First-principles data

Calculations on UB₂C (R3̄m) with DFT-LDA yield a formation energy per atom of -0.3 eV per atom.
With HSE06+D3(BJ), we obtain for W₃ZrS₇Te (P3m1) (at 4 GPa) (remark: doubtful: the average over energy may be far from the value at the Fermi level itself, and can even change the other way) a density of states within about 0.4 eV of the Fermi energy of 0.109 states/eV per atom.
With r²SCAN, we obtain for ZnPbSi4N2 (P-6m2) a density of states within about 0.2 eV of the Fermi energy of 0.357 states/eV per atom.
With GGA-PBEsol, we obtain for GdTlSe₂ (R3̄m) a formation energy per atom of -1.4 eV per atom.
With MACE-MPA-0 (machine-learned potential), we obtain for MoIrRh₃Ni₃ (P4̄m2) (remark: without LO-TO splitting) a highest phonon wavenumber at q = 0 (without LO–TO splitting) of 199 cm^-1.
Calculations on Rb2TeO4 (I4/mmm) with r²SCAN yield a Debye temperature (elastic) of 349.3 K.
With PET-OMat-S (machine-learned potential), we obtain for LuNiPb (P6₃mc) a G_VRH of 34.01 GPa, a polycrystalline Young's modulus (Hill) of 89.27 GPa, an elastic stiffness c11 of 136.5 GPa, an elastic stiffness c12 of 85.78 GPa, an elastic stiffness c13 of 54.34 GPa and an elastic stiffness c33 of 87.89 GPa.
Calculations on Al₄As₃Sb (R3m) (+2% axial strain in the [0001] direction) with HSE yield an electron band mass of 0.32 mₑ.